Crystal	Symmetry	Case	Method	Remark	Result
B1 SiC	-	-	PBE+D3(BJ)	-	near-Fermi-level density of states (DOS, window half-width ≈ 0.2 eV) 0.136 states/eV per atom
spinel ZnCr2O4	-	(001) plane strained biaxially by +1.2%	optB86b-vdW+U	not the ground state	largest on-site spin moment 2.935 μB
Ag1 Cu1 Zn2	P4/mmm, tetragonal	-	DFT-PBE	-	near-Fermi-level density of states (DOS, window half-width ≈ 0.2 eV) 0.255 states/eV per atom; mean Fermi velocity ⟨vF⟩ 11.98 10⁵ m/s
Ge2SSe	-	sheet	LAK	-	computed Eg (direct) 1.379 eV